Simulation summary

CuAgCl4 in P-1, No. 2 was studied in r2SCAN+D4, where its calculated VBM–CBM gap equals 0.26 eV.